ZrPtS2Se2, 2D form, uniaxial strain of +0.75% in the sheet plane, transverse to the shortest primitive vector
functional: revPBE
remark: doubtful
ionization potential (IP): 5.28 eV

ordered GaTe0.5Se0.5, 2D form
functional: HSE06
remark: doubtful
ionization potential (IP): 6.05 eV